{"compound": "clean Ru(10-10) surface versus an a-HfO2 surface with 6.7 OH groups per nm²", "system": "initial uptake of MoO2Cl2 with no inhibitor, P_prec = 10 Pa", "method": "transition-state theory on optB88-vdW//r2SCAN+rVV10 (no better than guessing on published processes)", "remark": "r2SCAN+rVV10 missed its lab check on sticking probabilities; first steps on ideal surfaces, not a film's selectivity; one patch of a glass that a learned potential made; this approach missed its lab check on selectivity; uptake on Ru(10-10) may be too high", "log10 of the ratio of the uptake rate on Ru(10-10) to that on HfO2 at 250 °C": 0.0, "log10 of the ratio of the uptake rate on Ru(10-10) to that on HfO2 at 400 °C": 0.0, "log10 of the ratio of the uptake rate on Ru(10-10) to that on HfO2 at 550 °C": 0.1}